crystal & system & method & remark & desorption energy of the volatile product [eV] \\
\hline
Si(100)-(2×1), with one OH and one H on each dimer, and every OH on the same side of the row & reaction O-H* + GaMe3 → O-GaMe2* + CH4 (first ligand exchange), 1.18 nm² cell & ωB97M-V//r2SCAN+rVV10 with a CCSD(T) cluster correction & not checked against measurements; includes a rearrangement after desorption & -0.11 \\